HMe-amd adsorbed on Al/Cu-terminated θ-CuAl2(101), HMe-amd: N,N'-dimethylacetamidine / detailed balance with unit sticking on r2SCAN+rVV10//rev-vdW-DF2 (remark: the same calculation in rev-vdW-DF2 missed its lab check on binding energies) / log10 of the thermal desorption rate constant k_des in s⁻¹ at 200 °C: -0.2 / log10 of the thermal desorption rate constant k_des in s⁻¹ at 300 °C: 2.9 / log10 of the thermal desorption rate constant k_des in s⁻¹ at 400 °C: 5.0
AlH(CH3)2 adsorbed on Al/Cu-terminated η2-CuAl(001) (axes b < c < a) / detailed balance with unit sticking on r2SCAN+rVV10//rev-vdW-DF2 (remark: the same calculation in rev-vdW-DF2 missed its lab check on binding energies) / log10 of the thermal desorption rate constant k_des in s⁻¹ at 200 °C: -2.7 / log10 of the thermal desorption rate constant k_des in s⁻¹ at 300 °C: 0.9 / log10 of the thermal desorption rate constant k_des in s⁻¹ at 400 °C: 3.4
MeCpH adsorbed on Al-terminated D023-ZrAl3(110), MeCpH: 1-methylcyclopentadiene / detailed balance with unit sticking on rev-vdW-DF2 (remark: this method missed its lab check on binding energies) / log10 of the thermal desorption rate constant k_des in s⁻¹ at 200 °C: 6.3 / log10 of the thermal desorption rate constant k_des in s⁻¹ at 300 °C: 8.3 / log10 of the thermal desorption rate constant k_des in s⁻¹ at 400 °C: 9.7
NH₃(ads) on NiAl(100) with Al termination / detailed balance with unit sticking on rev-vdW-DF2 (remark: this method missed its lab check on binding energies) / log10 of the thermal desorption rate constant k_des in s⁻¹ at 200 °C: 2.4 / log10 of the thermal desorption rate constant k_des in s⁻¹ at 300 °C: 4.6 / log10 of the thermal desorption rate constant k_des in s⁻¹ at 400 °C: 6.1
CH₃OH(ads) on Ni₂Al₃(101̄1) with Al termination / detailed balance with unit sticking on r2SCAN+rVV10//rev-vdW-DF2 (remark: the same calculation in rev-vdW-DF2 missed its lab check on binding energies) / log10 of the thermal desorption rate constant k_des in s⁻¹ at 200 °C: 5.8 / log10 of the thermal desorption rate constant k_des in s⁻¹ at 300 °C: 7.5 / log10 of the thermal desorption rate constant k_des in s⁻¹ at 400 °C: 8.7
HF adsorbed on the Ir(100) surface / detailed balance with unit sticking on rev-vdW-DF2 (remark: this method missed its lab check on binding energies) / log10 of the thermal desorption rate constant k_des in s⁻¹ at 200 °C: 11.1 / log10 of the thermal desorption rate constant k_des in s⁻¹ at 300 °C: 11.3 / log10 of the thermal desorption rate constant k_des in s⁻¹ at 400 °C: 11.4
CO* on Al/Ru-terminated RuAl(110) / detailed balance with unit sticking on RPBE//rev-vdW-DF2 (remark: the same calculation in rev-vdW-DF2 missed its lab check on binding energies) / log10 of the thermal desorption rate constant k_des in s⁻¹ at 200 °C: -3.9 / log10 of the thermal desorption rate constant k_des in s⁻¹ at 300 °C: -0.5 / log10 of the thermal desorption rate constant k_des in s⁻¹ at 400 °C: 1.8
c-[CH(SiH₃)CHCHCHCH] adsorbed on Mo₅Si₃(110) with Si termination / detailed balance with unit sticking on r2SCAN+rVV10//rev-vdW-DF2 (remark: the same calculation in rev-vdW-DF2 missed its lab check on binding energies; some starts fell apart, so it may be short-lived) / log10 of the thermal desorption rate constant k_des in s⁻¹ at 200 °C: -1.3 / log10 of the thermal desorption rate constant k_des in s⁻¹ at 300 °C: 2.4 / log10 of the thermal desorption rate constant k_des in s⁻¹ at 400 °C: 4.9
POF₃ adsorbed on the Rh(100) surface / detailed balance with unit sticking on rev-vdW-DF2 (remark: this method missed its lab check on binding energies) / log10 of the thermal desorption rate constant k_des in s⁻¹ at 200 °C: 8.3 / log10 of the thermal desorption rate constant k_des in s⁻¹ at 300 °C: 9.7 / log10 of the thermal desorption rate constant k_des in s⁻¹ at 400 °C: 10.7
CH₃C(CH₂)OH adsorbed on the W(110) surface / detailed balance with unit sticking on RPBE//rev-vdW-DF2 (remark: the same calculation in rev-vdW-DF2 missed its lab check on binding energies) / log10 of the thermal desorption rate constant k_des in s⁻¹ at 200 °C: 9.1 / log10 of the thermal desorption rate constant k_des in s⁻¹ at 300 °C: 10.7 / log10 of the thermal desorption rate constant k_des in s⁻¹ at 400 °C: 11.8
SiCl₃CH₃(ads) on the mixed Si–Ti termination of C54-TiSi₂(131) (unit cell edges a < b < c) / detailed balance with unit sticking on rev-vdW-DF2 (remark: this method missed its lab check on binding energies) / log10 of the thermal desorption rate constant k_des in s⁻¹ at 200 °C: 6.7 / log10 of the thermal desorption rate constant k_des in s⁻¹ at 300 °C: 8.3 / log10 of the thermal desorption rate constant k_des in s⁻¹ at 400 °C: 9.4
Co(acac)3 adsorbed on Co/Si-terminated CoSi2(110), acac: acetylacetonate / detailed balance with unit sticking on rev-vdW-DF2 (remark: this method missed its lab check on binding energies) / log10 of the thermal desorption rate constant k_des in s⁻¹ at 200 °C: 2.0 / log10 of the thermal desorption rate constant k_des in s⁻¹ at 300 °C: 5.7 / log10 of the thermal desorption rate constant k_des in s⁻¹ at 400 °C: 8.2